Simulation summary

Crystal  Space group  Theory  Result
Zr-Pb compound Zr3Pb  Cmcm, #63  PBEsol  resistivity at 300 K of a square wire 8 nm wide 67.5 μΩ cm
strontium iridium germanide (Sr3Ir4Ge4)  I-43m, #217  PBEsol  resistivity at 300 K of a square wire 8 nm wide 180.0 μΩ cm
C15 TaV2  -  PBEsol  resistivity at 300 K of a square wire 8 nm wide 93.6 μΩ cm
LiRhPtAl  F-43m  PBEsol  resistivity at 300 K of a square wire 8 nm wide 15.1 μΩ cm
Ni-Al compound NiAl2  Fm-3m, #225  PBEsol  resistivity at 300 K of a square wire 8 nm wide 13.5 μΩ cm; product of density and phonon-limited resistivity at 300 K 21.5 μΩ cm g/cm³
titanium nitride (TiN)  -  PBEsol  resistivity at 300 K of a square wire 8 nm wide 18.4 μΩ cm; product of density and phonon-limited resistivity at 300 K 75.1 μΩ cm g/cm³
zirconium tantalum carbide (Zr2TaC3)  P-3m1, #164  PBEsol  resistivity at 300 K of a square wire 8 nm wide 35.8 μΩ cm
Nb-Zn-Ga compound NbZn2Ga  P4/mmm, #123  PBEsol  resistivity at 300 K of a square wire 8 nm wide 26.6 μΩ cm
AgI2O2Sr2  I4/mmm, #139  PBEsol  resistivity at 300 K of a square wire 8 nm wide 63.2 μΩ cm
Th-Pa-Al compound ThPaAl4  F-43m, #216  PBEsol  resistivity at 300 K of a square wire 8 nm wide 58.3 μΩ cm
La-Pd-Al compound LaPdAl3  I4mm, #107  PBEsol  resistivity at 300 K of a square wire 8 nm wide 39.9 μΩ cm
Re-Tc compound ReTc  Pmma, #51  PBEsol  resistivity at 300 K of a square wire 8 nm wide 16.9 μΩ cm
Sc-Ni-Ga-Al compound ScNi2GaAl4  I4/mmm, #139  PBEsol  resistivity at 300 K of a square wire 8 nm wide 20.1 μΩ cm
Ni2Po2Cl  R-3m  PBEsol  resistivity at 300 K of a square wire 8 nm wide 30.8 μΩ cm
L12 Au3Li  -  PBEsol  resistivity at 300 K of a square wire 8 nm wide 25.0 μΩ cm
nickel indium lead sulfide (Ni3InPbS2)  R-3m, #166  PBEsol  resistivity at 300 K of a square wire 8 nm wide 83.0 μΩ cm
Sc-Ni-Zn compound ScNi2Zn  Fm-3m, #225  PBEsol  resistivity at 300 K of a square wire 8 nm wide 19.4 μΩ cm
Ba-Bi compound Ba2Bi3  Immm, #71  PBEsol  resistivity at 300 K of a square wire 8 nm wide 46.9 μΩ cm
Lu-Ag-In compound LuAg4In  F-43m, #216  PBEsol  resistivity at 300 K of a square wire 8 nm wide 101.4 μΩ cm
ε-NTi2  -  PBEsol  resistivity at 300 K of a square wire 8 nm wide 17.9 μΩ cm
NaYbIn4  P-6m2  PBEsol  resistivity at 300 K of a square wire 8 nm wide 36.8 μΩ cm
strontium thorium gold germanide (SrThAu2Ge2)  P-3m1, #164  PBEsol  resistivity at 300 K of a square wire 8 nm wide 121.9 μΩ cm
Pt-Cu compound PtCu  P63/mmc, #194  PBEsol  resistivity at 300 K of a square wire 8 nm wide 8.1 μΩ cm
NbGaAl2  I4/mmm  PBEsol  resistivity at 300 K of a square wire 8 nm wide 67.0 μΩ cm
Rh-Cu-Al compound RhCuAl2  P4/mmm, #123  PBEsol  resistivity at 300 K of a square wire 8 nm wide 18.5 μΩ cm
Ta-W-Ru compound Ta2WRu  Fm-3m, #225  PBEsol  resistivity at 300 K of a square wire 8 nm wide 33.6 μΩ cm
Ta-W-Ir compound Ta3W2Ir  P-3m1, #164  PBEsol  resistivity at 300 K of a square wire 8 nm wide 27.4 μΩ cm
Zr-Tl compound ZrTl  P4/mmm, #123  PBEsol  resistivity at 300 K of a square wire 8 nm wide 18.5 μΩ cm
potassium hydride (K3H)  P-3m1, #164  PBEsol  resistivity at 300 K of a square wire 8 nm wide 23.4 μΩ cm
palladium indium antimonide (Pd2InSb)  P-6m2, #187  PBEsol  resistivity at 300 K of a square wire 8 nm wide 19.8 μΩ cm
TaWN2  P-6m2  PBEsol  resistivity at 300 K of a square wire 8 nm wide 30.3 μΩ cm
Ti2ReB2  P4/mbm  PBEsol  resistivity at 300 K of a square wire 8 nm wide 16.5 μΩ cm